DFT results

crystal; space group; theory; remark; magnetic moment [μB/atom]
NaInBr4; P212121; r²SCAN+rVV10; -; 0.00
Al8Ca3O16Pt; Cm; DFT (r2SCAN); -; 0.00
Al2La2O7Sr; Cmcm; DFT (r2SCAN); -; 0.00
Li2SnTe4Zn; I-42m; HSE06+D3; -; 0.00
Cd2Si2SbP3; C2; r²SCAN+rVV10; -; 0.00
AuSnYb; P-6m2; r²SCAN+rVV10; -; 0.00
HgMg3S4; P-43m; DFT (r2SCAN); -; 0.00
AgTeY4; Pnma; r²SCAN+rVV10; the magnetic order is undecided; 0.00
B3Ir3Ni; R-3; r²SCAN+rVV10; -; 0.00
InS3Sc; Cmc21; hybrid DFT (HSE06); -; 0.00
C5Sc4; P2/m; r²SCAN+rVV10; -; 0.00
O6Sc3V; Ibca; r²SCAN+U; the magnetic order is undecided; 0.00